DFT results

- α-cristobalite SiO2(101) with 4.9 single silanols per nm², band of the Si-O stretch of OH bonded to Si (mixed with the motion of the slab's own bonds; bend of OH bonded to Si; one mode per cell) at the reacting site before the step O-Hf(C5H5)(NMe2)(OH)* + H2O → O-Hf(C5H5)(OH)2* + HNMe2 (earlier: HfCp(NMe2)3 binds at O-H and loses NMe2 as HNMe2, then H2O replaces the grafted group's NMe2 with OH, releasing HNMe2), 1.6 nm² cell: PBEsol (remark: not checked against measurements) absolute IR intensity A per cell (E-field perpendicular to the surface) 1.3 km/mol